Calculated properties

Q: What does HISS give for missing O atom near the interface of an Al₂O₃ film on In₀.₅Ga₀.₅As(110) (5.5 Å into the amorphous Al2O3 from interface 2, the lower (110) face of In0.5Ga0.5As against Al2O3, at a site bonded to 3 Al) (remark: one site in one model; shallow levels aren't counted)?
A: The q (E_VBM ≤ EF ≤ E_CBM, In₀.₅Ga₀.₅As) is 0.00 e.